First-principles data

At the PBE level, Ru$_3$Ni in Pmmm, orthorhombic shows an average DOS within approximately ±0.2 eV of the Fermi level of 1.202 states/eV per atom and an average Fermi velocity of 3.804 10⁵ m/s.
At the vdW-DF-C09 level, a (11$\bar{2}$0)-oriented surface of CoNiSi$_4$ in R$\bar{3}$m, rhombohedral (film thickness 3.8 Å) shows an average DOS within approximately ±0.2 eV of the Fermi level of 0.484 states/eV per atom.
At the PBEsol level, the (100) surface of PdNi in C2/m (8.5 Å film) shows an average DOS within approximately ±0.2 eV of the Fermi level of 1.629 states/eV per atom, an electron spin polarization in an energy window around E$_F$ of -76.32 % and a maximum site-projected spin moment of 0.846 Bohr magnetons.
According to LDA, a (100)-oriented surface of BaFe$_2$S$_4$ in I4/m, tetragonal (film thickness 7.3 Å) (remark: doubtful) has an average DOS within approximately ±0.2 eV of the Fermi level of 0.927 states/eV per atom.
According to PBE, a (10$\bar{1}$0) slab of TaMoN$_2$ (thickness t ≈ 8 Å) has an average DOS within approximately ±0.2 eV of the Fermi level of 0.454 states/eV per atom.
At the BLYP level, a (100)-oriented surface of TiSi in Cmmm, orthorhombic (film thickness 10.9 Å) shows an average DOS within approximately ±0.2 eV of the Fermi level of 0.628 states/eV per atom.
According to PBE, the (10-10) surface of InP in P63/mmc (6.7 Å film) has an average DOS within approximately ±0.2 eV of the Fermi level of 0.463 states/eV per atom.
At the PBEsol level, CoAuAgGa in P4mm (remark: doubtful) shows an average DOS within approximately ±0.2 eV of the Fermi level of 0.518 states/eV per atom.